Relaxed structures from a DFT study of Ru(EtCp)2 adsorbed on bare Al(111)

They can include metastable forms and reference structures, such as a clean host or a free molecule. Learned potentials proposed many of the starting structures, and made any amorphous part.

A slab (Al64C14H18Ru), relaxed in r2SCAN+rVV10 with the first 32 atoms held:
97
Lattice="11.281 0 0 -5.6405 9.7697 0 0 0 31" pbc="T T F"
Al 0 1.628 5
Al 2.82 1.628 5
Al 5.641 1.628 5
Al 8.461 1.628 5
Al -1.41 4.071 5
Al 1.41 4.071 5
Al 4.23 4.071 5
Al 7.051 4.071 5
Al -2.82 6.513 5
Al 0 6.513 5
Al 2.82 6.513 5
Al 5.641 6.513 5
Al -4.23 8.956 5
Al -1.41 8.956 5
Al 1.41 8.956 5
Al 4.23 8.956 5
Al 1.41 0.814 7.303
Al 4.23 0.814 7.303
Al 7.051 0.814 7.303
Al 9.871 0.814 7.303
Al 0 3.257 7.303
Al 2.82 3.257 7.303
Al 5.641 3.257 7.303
Al 8.461 3.257 7.303
Al -1.41 5.699 7.303
Al 1.41 5.699 7.303
Al 4.23 5.699 7.303
Al 7.051 5.699 7.303
Al -2.82 8.141 7.303
Al 0 8.141 7.303
Al 2.82 8.141 7.303
Al 5.641 8.141 7.303
Al 2.813 0.007 9.613
Al 5.622 0.009 9.622
Al 8.447 0.006 9.608
Al 11.267 0.008 9.609
Al 1.397 2.453 9.621
Al 4.219 2.451 9.626
Al 7.033 2.453 9.62
Al 9.859 2.454 9.616
Al -0.013 4.893 9.626
Al 2.808 4.89 9.627
Al 5.628 4.888 9.625
Al 8.447 4.892 9.628
Al -1.423 7.333 9.629
Al 1.394 7.33 9.617
Al 4.216 7.332 9.617
Al 7.041 7.327 9.612
Al -0.019 1.638 11.946
Al 2.803 1.637 11.939
Al 8.44 1.64 11.919
Al 5.622 6.517 11.935
Al -4.245 8.959 11.907
Al 1.386 8.963 11.921
Al 4.218 8.964 11.943
Al 5.622 1.637 11.964
Al -1.428 4.082 11.954
Al 1.392 4.082 11.962
Al 4.212 4.079 11.962
Al 7.033 4.079 11.965
Al -2.838 6.521 11.964
Al -0.02 6.522 11.958
Al 2.804 6.524 11.951
Al -1.43 8.964 11.964
H 2.664 9.562 14.61
H 1.353 0.196 14.656
H 5.829 7.549 14.94
H 9.465 2.199 14.965
H 1.722 7.442 15.069
H 2.278 2.311 15.176
C 8.546 0.243 15.561
C -4.545 9.493 15.593
C 9.164 1.518 15.748
C 6.115 8.214 15.743
H 3.2 6.878 15.85
H 0.785 2.849 15.947
C 2.141 7.092 16.016
C 1.843 2.637 16.124
H 1.632 6.16 16.27
H 2.343 3.563 16.41
Ru 4.811 9.743 16.6
C 2.658 9.429 16.844
C 1.318 0.28 16.892
C 5.952 7.968 17.139
C 1.963 8.131 17.117
C 2.006 1.572 17.203
C 9.299 1.737 17.152
H 0.892 8.33 17.252
H 3.075 1.372 17.351
H 9.722 2.613 17.62
H 5.519 7.083 17.581
C 8.769 0.592 17.825
C -4.812 9.098 17.844
H 2.323 7.734 18.07
H 1.631 1.948 18.16
H 8.724 0.45 18.895
H -4.788 9.22 18.917

A slab (Al64C14H18Ru), relaxed in r2SCAN+rVV10 with the first 32 atoms held:
97
Lattice="11.281 0 0 -5.6405 9.7697 0 0 0 31" pbc="T T F"
Al 0 1.628 5
Al 2.82 1.628 5
Al 5.641 1.628 5
Al 8.461 1.628 5
Al -1.41 4.071 5
Al 1.41 4.071 5
Al 4.23 4.071 5
Al 7.051 4.071 5
Al -2.82 6.513 5
Al 0 6.513 5
Al 2.82 6.513 5
Al 5.641 6.513 5
Al -4.23 8.956 5
Al -1.41 8.956 5
Al 1.41 8.956 5
Al 4.23 8.956 5
Al 1.41 0.814 7.303
Al 4.23 0.814 7.303
Al 7.051 0.814 7.303
Al 9.871 0.814 7.303
Al 0 3.257 7.303
Al 2.82 3.257 7.303
Al 5.641 3.257 7.303
Al 8.461 3.257 7.303
Al -1.41 5.699 7.303
Al 1.41 5.699 7.303
Al 4.23 5.699 7.303
Al 7.051 5.699 7.303
Al -2.82 8.141 7.303
Al 0 8.141 7.303
Al 2.82 8.141 7.303
Al 5.641 8.141 7.303
Al 2.8 0.013 9.625
Al 5.625 0.012 9.601
Al 8.454 0.008 9.615
Al 11.268 0.009 9.634
Al 1.397 2.449 9.635
Al 9.862 2.446 9.623
Al 4.211 2.455 9.627
Al 7.037 2.454 9.617
Al -0.008 4.887 9.616
Al 2.81 4.889 9.63
Al 5.623 4.894 9.63
Al 8.444 4.888 9.606
Al -1.424 7.337 9.597
Al 1.404 7.331 9.604
Al 4.221 7.334 9.63
Al 7.028 7.339 9.618
Al 5.618 1.644 11.929
Al 8.441 1.639 11.943
Al -1.428 4.081 11.931
Al 7.03 4.083 11.949
Al -2.842 6.523 11.896
Al -0.019 6.524 11.92
Al 2.805 6.521 11.95
Al -1.431 8.967 11.928
Al 1.39 8.967 11.913
Al -0.018 1.64 11.972
Al 2.801 1.641 11.973
Al 1.393 4.082 11.969
Al 4.212 4.083 11.973
Al 5.622 6.525 11.972
Al -4.25 8.967 11.969
Al 4.211 8.966 11.965
H -2.751 6.662 14.556
H -1.349 4.707 15.167
H 2.255 8.22 15.165
H 6.317 0.642 15.254
H 0.672 6.047 15.339
C 0.335 7.073 15.344
C 1.178 8.226 15.254
C 0.344 9.386 15.305
C -1.012 8.944 15.426
C -2.246 6.647 15.537
C -1.028 7.51 15.459
H -1.882 9.582 15.483
C -1.965 5.203 15.922
H 8.387 4.637 16.01
H -2.961 7.096 16.233
H -1.433 5.15 16.875
Ru 0.122 8.261 17.159
H -3.184 8.834 17.794
H -2.467 6.544 18.672
H 7.28 0.343 18.833
H 2.429 7.533 18.798
C -3.357 8.505 18.821
C 1.412 7.886 18.877
H -4.366 8.095 18.886
C 0.994 9.25 18.895
H 4.598 0.39 19.042
H 0.224 5.99 18.991
C 0.244 7.07 18.977
C -0.429 9.272 19.008
C -0.905 7.921 19.06
C -2.321 7.469 19.238
H -3.317 9.386 19.463
H -2.477 7.205 20.291

A slab (Al64C14H18Ru), relaxed in r2SCAN+rVV10 with the first 32 atoms held:
97
Lattice="11.281 0 0 -5.6405 9.7697 0 0 0 31" pbc="T T F"
Al 0 1.628 5
Al 2.82 1.628 5
Al 5.641 1.628 5
Al 8.461 1.628 5
Al -1.41 4.071 5
Al 1.41 4.071 5
Al 4.23 4.071 5
Al 7.051 4.071 5
Al -2.82 6.513 5
Al 0 6.513 5
Al 2.82 6.513 5
Al 5.641 6.513 5
Al -4.23 8.956 5
Al -1.41 8.956 5
Al 1.41 8.956 5
Al 4.23 8.956 5
Al 1.41 0.814 7.303
Al 4.23 0.814 7.303
Al 7.051 0.814 7.303
Al 9.871 0.814 7.303
Al 0 3.257 7.303
Al 2.82 3.257 7.303
Al 5.641 3.257 7.303
Al 8.461 3.257 7.303
Al -1.41 5.699 7.303
Al 1.41 5.699 7.303
Al 4.23 5.699 7.303
Al 7.051 5.699 7.303
Al -2.82 8.141 7.303
Al 0 8.141 7.303
Al 2.82 8.141 7.303
Al 5.641 8.141 7.303
Al 2.803 0.013 9.627
Al 5.628 0.013 9.618
Al 8.451 0.008 9.626
Al 11.267 0.007 9.632
Al 1.399 2.444 9.626
Al 7.035 2.448 9.618
Al 9.86 2.445 9.62
Al 4.214 2.452 9.631
Al -0.009 4.889 9.604
Al 2.812 4.891 9.62
Al 5.62 4.895 9.626
Al 8.446 4.891 9.601
Al -1.425 7.339 9.601
Al 1.402 7.338 9.612
Al 4.22 7.338 9.629
Al 7.032 7.339 9.621
Al -1.425 4.082 11.928
Al 1.393 4.077 11.932
Al 7.027 4.081 11.926
Al -2.838 6.524 11.921
Al -0.017 6.526 11.915
Al 2.804 6.526 11.942
Al -1.431 8.973 11.932
Al 1.391 8.968 11.944
Al -0.018 1.639 11.963
Al 2.801 1.641 11.972
Al 5.62 1.641 11.955
Al 8.443 1.641 11.951
Al 4.209 4.084 11.972
Al 5.622 6.524 11.969
Al -4.249 8.968 11.965
Al 4.212 8.967 11.968
H 1.623 5.429 14.662
H -3.366 7.107 15.122
H 7.907 4.406 15.208
C -2.5 6.471 15.23
H 1.601 7.841 15.237
C -2.504 5.042 15.283
C -1.152 4.606 15.445
C -1.144 6.911 15.364
H -0.815 7.939 15.364
H -0.822 3.578 15.511
C -0.299 5.759 15.5
C 1.192 5.746 15.624
C 1.788 7.092 16.011
H 2.869 7.018 16.137
H 1.486 4.977 16.344
H 1.353 7.458 16.944
Ru -1.723 5.822 17.16
H 0.608 3.422 17.86
H 7.199 5.192 18.764
H 1.338 5.704 18.753
H -3.227 7.749 18.763
C 0.913 3.592 18.894
C -3.058 5.519 18.857
C -2.605 6.873 18.857
H 1.97 3.338 18.988
H -1.932 3.595 19.029
C -1.916 4.673 19
C -1.183 6.857 18.997
H -0.541 7.725 19.033
C -0.745 5.496 19.088
C 0.664 5.039 19.302
H 0.35 2.901 19.524
H 0.918 5.162 20.363

A slab (Al64C14H18Ru), relaxed in r2SCAN+rVV10 with the first 32 atoms held:
97
Lattice="11.281 0 0 -5.6405 9.7697 0 0 0 31" pbc="T T F"
Al 0 1.628 5
Al 2.82 1.628 5
Al 5.641 1.628 5
Al 8.461 1.628 5
Al -1.41 4.071 5
Al 1.41 4.071 5
Al 4.23 4.071 5
Al 7.051 4.071 5
Al -2.82 6.513 5
Al 0 6.513 5
Al 2.82 6.513 5
Al 5.641 6.513 5
Al -4.23 8.956 5
Al -1.41 8.956 5
Al 1.41 8.956 5
Al 4.23 8.956 5
Al 1.41 0.814 7.303
Al 4.23 0.814 7.303
Al 7.051 0.814 7.303
Al 9.871 0.814 7.303
Al 0 3.257 7.303
Al 2.82 3.257 7.303
Al 5.641 3.257 7.303
Al 8.461 3.257 7.303
Al -1.41 5.699 7.303
Al 1.41 5.699 7.303
Al 4.23 5.699 7.303
Al 7.051 5.699 7.303
Al -2.82 8.141 7.303
Al 0 8.141 7.303
Al 2.82 8.141 7.303
Al 5.641 8.141 7.303
Al 2.802 0.012 9.626
Al 5.628 0.011 9.616
Al 8.453 0.002 9.622
Al 11.269 0.006 9.636
Al 1.401 2.446 9.631
Al 7.034 2.446 9.606
Al 9.864 2.443 9.615
Al 4.214 2.451 9.629
Al -0.005 4.888 9.604
Al 2.811 4.891 9.631
Al 5.618 4.896 9.619
Al 8.447 4.894 9.597
Al -1.425 7.338 9.6
Al 1.405 7.335 9.615
Al 4.219 7.336 9.635
Al 7.031 7.339 9.625
Al 5.621 1.639 11.948
Al 8.444 1.637 11.928
Al -1.428 4.079 11.918
Al 7.028 4.08 11.898
Al -2.841 6.522 11.928
Al -0.019 6.522 11.912
Al -1.431 8.97 11.925
Al 1.392 8.964 11.943
Al -0.016 1.638 11.969
Al 2.803 1.639 11.973
Al 1.396 4.077 11.953
Al 4.213 4.08 11.972
Al 2.803 6.521 11.966
Al 5.621 6.522 11.97
Al -4.248 8.966 11.974
Al 4.213 8.966 11.973
H 7.272 3.913 14.573
H 8.896 2.134 15.168
C -0.277 5.915 15.246
H 0.793 6.031 15.157
H -1.026 8.029 15.221
C -1.24 6.972 15.285
H -0.531 3.694 15.357
C -0.983 4.675 15.352
C -2.535 6.38 15.412
C 7.783 3.957 15.549
C -2.386 4.953 15.462
H -3.473 6.915 15.463
C 8.234 2.555 15.929
H 7.378 1.884 16.024
H 7.028 4.321 16.253
H 8.777 2.563 16.877
Ru -1.332 5.854 17.152
H 6.589 6.017 17.808
H 7.602 3.834 18.671
H 1.05 5.465 18.801
C 6.466 5.663 18.833
H -0.081 7.914 18.804
H 5.52 5.126 18.901
C -0.006 5.677 18.875
C -0.604 6.973 18.876
H -0.927 3.64 19.011
C -1.053 4.712 18.984
C -2.017 6.804 18.988
H -2.745 7.601 19.011
C -2.307 5.402 19.057
C 7.631 4.768 19.24
H 6.396 6.539 19.481
H 7.516 4.482 20.293

A slab (Al64C14H18Ru), relaxed in rev-vdW-DF2 with the first 32 atoms held:
97
Lattice="11.4311 0 0 -5.7155 9.8996 0 0 0 31.4123" pbc="T T F"
Al 0 1.65 5.066
Al 2.857 1.65 5.066
Al 5.716 1.65 5.066
Al 8.573 1.65 5.066
Al -1.429 4.125 5.066
Al 1.429 4.125 5.066
Al 4.286 4.125 5.066
Al 7.145 4.125 5.066
Al -2.857 6.6 5.066
Al 0 6.6 5.066
Al 2.857 6.6 5.066
Al 5.716 6.6 5.066
Al -4.286 9.075 5.066
Al -1.429 9.075 5.066
Al 1.429 9.075 5.066
Al 4.286 9.075 5.066
Al 1.429 0.825 7.4
Al 4.286 0.825 7.4
Al 7.145 0.825 7.4
Al 10.002 0.825 7.4
Al 0 3.3 7.4
Al 2.858 3.3 7.4
Al 5.716 3.3 7.4
Al 8.573 3.3 7.4
Al -1.429 5.775 7.4
Al 1.429 5.775 7.4
Al 4.286 5.775 7.4
Al 7.145 5.775 7.4
Al -2.857 8.249 7.4
Al 0 8.249 7.4
Al 2.858 8.249 7.4
Al 5.716 8.249 7.4
Al -1.418 2.478 9.735
Al 1.438 2.477 9.74
Al -4.272 7.41 9.745
Al 4.295 7.415 9.749
Al -5.706 9.895 9.731
Al -2.837 9.892 9.736
Al 2.863 9.891 9.733
Al 4.303 2.474 9.753
Al 7.146 2.477 9.75
Al 2.868 4.947 9.754
Al 5.727 4.945 9.763
Al -2.851 4.95 9.761
Al 0.009 4.953 9.755
Al -1.417 7.42 9.767
Al 1.435 7.419 9.754
Al 0.006 9.897 9.762
Al 0.02 1.638 12.105
Al 2.884 1.642 12.081
Al 5.739 1.639 12.148
Al 8.591 1.646 12.066
Al -1.407 4.122 12.113
Al 1.447 4.115 12.12
Al 4.309 4.114 12.133
Al 7.167 4.116 12.147
Al -2.835 6.591 12.149
Al 0.022 6.593 12.143
Al 2.88 6.588 12.126
Al 5.737 6.587 12.126
Al -4.26 9.059 12.065
Al -1.406 9.065 12.149
Al 1.449 9.064 12.111
Al 4.314 9.062 12.097
H 8.834 0.343 14.735
H 1.744 0.784 14.746
H -1.451 2.782 15.03
H 6.315 8.256 15.103
H 2.615 2.972 15.223
H 2.226 8.085 15.261
C 1.492 0.337 15.706
C 9.08 0.82 15.682
C 9.689 2.11 15.837
C -4.832 8.951 15.893
H 1.137 3.516 16.047
H 3.699 7.556 16.104
C 2.207 3.3 16.192
C 2.629 7.778 16.24
H 2.72 4.236 16.459
H 2.111 6.852 16.529
Ru 10.996 0.592 16.723
C 8.84 0.263 16.984
C 1.719 0.932 16.993
C 9.827 2.364 17.24
C 2.409 2.236 17.272
C -4.984 8.738 17.301
C 2.428 8.869 17.293
H 3.492 2.042 17.387
H 1.345 9.071 17.401
H -1.187 3.262 17.691
H 6.027 7.853 17.773
C 9.308 1.227 17.944
C -4.472 9.895 17.976
H 2.062 2.619 18.246
H 2.77 8.51 18.278
H 9.263 1.11 19.025
H 1.278 0.143 19.054

A slab (Al64C14H18Ru), relaxed in vdW-DF2 with the first 32 atoms held:
97
Lattice="11.5698 0 0 -5.7849 10.0198 0 0 0 31.7936" pbc="T T F"
Al 0 1.67 5.128
Al 2.892 1.67 5.128
Al 5.785 1.67 5.128
Al 8.678 1.67 5.128
Al -1.446 4.175 5.128
Al 1.446 4.175 5.128
Al 4.338 4.175 5.128
Al 7.231 4.175 5.128
Al -2.892 6.68 5.128
Al 0 6.68 5.128
Al 2.892 6.68 5.128
Al 5.785 6.68 5.128
Al -4.338 9.185 5.128
Al -1.446 9.185 5.128
Al 1.446 9.185 5.128
Al 4.338 9.185 5.128
Al 1.446 0.835 7.49
Al 4.338 0.835 7.49
Al 7.231 0.835 7.49
Al 10.124 0.835 7.49
Al 0 3.34 7.49
Al 2.892 3.34 7.49
Al 5.785 3.34 7.49
Al 8.678 3.34 7.49
Al -1.446 5.845 7.49
Al 1.446 5.845 7.49
Al 4.338 5.845 7.49
Al 7.231 5.845 7.49
Al -2.892 8.349 7.49
Al 0 8.349 7.49
Al 2.892 8.349 7.49
Al 5.785 8.349 7.49
Al -1.423 2.501 9.845
Al 1.47 2.498 9.846
Al -5.761 10.003 9.844
Al 2.908 9.999 9.847
Al 4.374 2.495 9.869
Al 7.244 2.499 9.87
Al -2.874 5.004 9.885
Al 0.02 5.008 9.872
Al 2.918 5.001 9.87
Al 5.812 4.998 9.889
Al -4.31 7.49 9.874
Al -1.421 7.5 9.893
Al 1.464 7.5 9.876
Al 4.362 7.493 9.868
Al -2.856 9.997 9.853
Al 0.021 10.005 9.887
Al 0.039 1.645 12.236
Al 2.938 1.648 12.215
Al 8.713 1.65 12.205
Al -4.298 9.161 12.231
Al 4.379 9.161 12.238
Al 5.827 1.645 12.317
Al -1.406 4.156 12.266
Al 1.482 4.152 12.26
Al 4.379 4.152 12.292
Al 7.272 4.154 12.317
Al -2.851 6.66 12.326
Al 0.04 6.659 12.312
Al 2.93 6.658 12.282
Al 5.824 6.659 12.302
Al -1.404 9.162 12.319
Al 1.485 9.161 12.281
H 9.224 0.883 15.077
H 2.039 1.296 15.083
H -1.308 3.343 15.485
H 2.768 3.599 15.508
H 2.713 8.609 15.529
H -4.79 8.865 15.522
C 1.823 0.869 16.05
C 9.434 1.327 16.038
C 9.988 2.635 16.253
C -4.518 9.584 16.281
C 2.447 3.917 16.504
H 1.377 4.138 16.457
H 4.095 8.082 16.497
C 3.025 8.305 16.532
H 2.982 4.84 16.742
H 2.486 7.387 16.778
Ru -0.159 1.106 17.106
C 9.19 0.711 17.316
C 2.061 1.503 17.32
H 3.826 2.664 17.599
C 2.741 2.832 17.562
C 2.724 9.405 17.573
H 1.638 9.574 17.601
C -1.479 2.841 17.669
C -4.628 9.398 17.699
H -1.114 3.732 18.156
H 6.574 8.515 18.198
C 1.642 0.572 18.336
C 9.604 1.657 18.321
H 2.454 3.199 18.552
H 3.004 9.053 18.57
H 1.704 0.74 19.401
H 9.536 1.504 19.387
